First-principles data

We ran HSE on monoclinic Ga5AlAs3Sb3 (Cm) and found that its calculated widest gap near the Fermi level is 0.974 eV and its calculated gap between filled and empty levels is 0.974 eV.
We ran r²SCAN on Ba2MgUO6 (Fm-3m) and found that its calculated widest gap near the Fermi level is 2.313 eV and its calculated gap between filled and empty levels is 2.313 eV.
We ran HSE on a neutral S-on-Hg antisite (next to 2 Cl) in K2Hg2SO3Cl4 (P21/m) (24-atom cell) and found that its calculated widest gap near the Fermi level is 1.175 eV, its calculated gap between filled and empty levels is 1.175 eV, its net spin moment of the cell is 2 μB and its largest spin moment on one atom is 0.857 μB.
When a Nb-for-Zn substitution in chalcopyrite ZnSiAs2 (10% Nb substitution) is calculated with HSE (remark: doubtful), the calculated widest gap near the Fermi level is 0.607 eV. Measurements on undoped ZnSiAs2 (chalcopyrite, I-42d) find a band gap of 1.7 eV (300 K, direct).
We ran r²SCAN on TiGa13Al2As16 (R3) (remark: doubtful: the run may have ended in a false, metastable or unconverged electronic or spin state) and found that its calculated widest gap near the Fermi level is 0.342 eV and its calculated gap between filled and empty levels is 0.000 eV.
When Cd substituting for Ta in M-type LuTaO4 (C2/c) (25% Cd) is calculated with HSE, the calculated widest gap near the Fermi level is 3.478 eV, the calculated gap between filled and empty levels is 0.515 eV, the net spin moment of the cell is 3 μB and the largest spin moment on one atom is 0.806 μB.
When a P-for-Se substitution in stannite-type Cu2ZnGeSe4 (site fraction 1/16) is calculated with HSE, the calculated widest gap near the Fermi level is 0.663 eV and the calculated gap between filled and empty levels is 0.000 eV. When undoped Cu2ZnGeSe4 (phase not stated) is measured, the band gap is 1.57 eV (300 K, direct, average or recommended value).
When V substituting for W (next to 5 S and 1 Te) in W3S4Te2 (Cm) (1 in 9) is calculated with r2SCAN+D3(BJ)-ATM, the calculated widest gap near the Fermi level is 0.801 eV and the calculated gap between filled and empty levels is 0.000 eV.
When Si substituting for Al in GaAlS2Se (Cm) (1 in 6) is calculated with HSE, the calculated widest gap near the Fermi level is 1.999 eV and the calculated gap between filled and empty levels is 0.000 eV.
We ran HSE on a neutral missing Se atom (site 2 of 3) in monoclinic ordered CdS0.2Se0.6Te0.2 (Cm) (30 atoms per supercell) and found that its calculated widest gap near the Fermi level is 1.108 eV and its calculated gap between filled and empty levels is 1.108 eV.
We ran HSE on orthorhombic RbAlS2 (Ama2) and found that its calculated widest gap near the Fermi level is 4.282 eV and its calculated gap between filled and empty levels is 4.282 eV.
We ran DSH on PdSe2O5 (C2/c) and found that its calculated widest gap near the Fermi level is 4.585 eV and its calculated gap between filled and empty levels is 4.585 eV.
When Ga substituting for In (site 2 of 3) in In3Al2PSb4 (Cm) (1 in 9) is calculated with HSE, the calculated widest gap near the Fermi level is 0.830 eV and the calculated gap between filled and empty levels is 0.830 eV.
We ran DD-RSH-CAM on monoclinic ordered Mg0.5Cd0.5Se0.75Te0.25 (Cm) and found that its calculated widest gap near the Fermi level is 2.428 eV and its calculated gap between filled and empty levels is 2.428 eV.
We ran r2SCAN+SOC on a Zn-for-Al substitution in orthorhombic ordered Sc0.5In0.25Al0.25N (Cmmm) (site fraction 1/6) and found that its calculated widest gap near the Fermi level is 1.382 eV and its calculated gap between filled and empty levels is 0.000 eV.
We ran LDA on Mg3Sn5O8 (Pm) and found that its calculated widest gap near the Fermi level is 0.646 eV and its calculated gap between filled and empty levels is 0.646 eV.
When monoclinic ordered Rb0.5K1.5AuP (Pm) is calculated with revPBE0, the calculated widest gap near the Fermi level is 2.251 eV and the calculated gap between filled and empty levels is 2.251 eV.
We ran HSE on trigonal Cd2HgSe2Te (P3m1) and found that its calculated widest gap near the Fermi level is 0.420 eV and its calculated gap between filled and empty levels is 0.420 eV.
We ran DD-PBE0 on rutile SnO2 and found that its calculated widest gap near the Fermi level is 3.177 eV and its calculated gap between filled and empty levels is 3.177 eV. Measurements on it find a band gap of 3.6 eV (tetragonal).
We ran HISS on InAl4P2As3 (Cm) and found that its calculated widest gap near the Fermi level is 2.408 eV and its calculated gap between filled and empty levels is 2.408 eV.
When a neutral missing Ni atom in cubic TaNiGa (F-43m) (24 atoms per supercell) is calculated with DD-RSH-CAM, the calculated widest gap near the Fermi level is 0.449 eV and the calculated gap between filled and empty levels is 0.449 eV.
We ran HSE on orthorhombic KAuO2 (Cmcm) and found that its calculated widest gap near the Fermi level is 3.228 eV and its calculated gap between filled and empty levels is 3.228 eV.
We ran LDA on a Bi-for-Sb substitution in rhombohedral KLi2Sb (R3m) (site fraction 1/8) and found that its calculated widest gap near the Fermi level is 0.285 eV and its calculated gap between filled and empty levels is 0.285 eV.
We ran HSE on Ge3Si2 (C2/c) and found that its calculated widest gap near the Fermi level is 0.998 eV and its calculated gap between filled and empty levels is 0.998 eV. In experiments on Si0.4Ge0.6 (alloy, amorphous), the optical gap is 1.53 eV (film, hydrogenated (about 10 at.% H), E04 gap (absorption 10^4 cm-1), photothermal deflection spectroscopy).
We ran r2SCAN50 on orthorhombic LaCuHf2N4 (Cmcm) and found that its calculated widest gap near the Fermi level is 3.258 eV and its calculated gap between filled and empty levels is 3.258 eV.
When a Cl-for-O substitution (next to 3 V) in monoclinic CaV2O5 (P21/m) (site fraction 1/20) is calculated with HSE, the calculated widest gap near the Fermi level is 1.609 eV, the calculated gap between filled and empty levels is 1.609 eV, the net spin moment of the cell is 1 μB and the largest spin moment on one atom is 1.448 μB.
We ran DD-r2SCANH on monoclinic ordered In0.5Ga0.5P0.5As0.5 (P2) and found that its calculated widest gap near the Fermi level is 1.190 eV and its calculated gap between filled and empty levels is 1.190 eV.
We ran HSE on a K-for-Rb substitution in trigonal Rb2LiCrBr6 (P-3m1) (site fraction 1/6) and found that its calculated widest gap near the Fermi level is 3.045 eV, its calculated gap between filled and empty levels is 3.045 eV, its net spin moment of the cell is 9 μB and its largest spin moment on one atom is 3.029 μB.
We ran MS0 on rhombohedral Mg2Co3CuO8 (R3m) and found that its calculated widest gap near the Fermi level is 1.506 eV and its calculated gap between filled and empty levels is 0.335 eV.
When orthorhombic MoO3 (Pnna) is calculated with GGA-PBEsol, the calculated widest gap near the Fermi level is 1.653 eV and the calculated gap between filled and empty levels is 1.653 eV. In experiments on MoO3 (Pnma), the optical gap is 3.1 eV (commercial sample, approximate, optical absorption edge).
We ran HSE on a Hf-for-Y substitution in monoclinic YP5 (P21/m) (site fraction 1/6) and found that its calculated widest gap near the Fermi level is 0.638 eV and its calculated gap between filled and empty levels is 0.000 eV.
We ran SCAN+rVV10 on a Ge-for-O substitution (4-fold site) in orthorhombic perovskite YGaO3 (site fraction 1/24) and found that its calculated widest gap near the Fermi level is 1.941 eV and its calculated gap between filled and empty levels is 1.941 eV.